Computed values

gaseous AlH(OSiH3), name: hydrido(siloxo)aluminium by ωB97M-V without VV10//ωB97X-D3(BJ) (remark: not checked against measurements) -> static electronic polarizability (α$_{xx}$ + α$_{yy}$ + α$_{zz}$)/3 10.1 Å³